{"compound": "Pa2Pb3Se8", "space_group": "C2/m", "method": "r2SCAN+rVV10", "nearest-neighbour bond length d(Pa–Se) [angstrom]": 2.68, "nearest-neighbour bond length d(Pb–Se) [angstrom]": 2.96}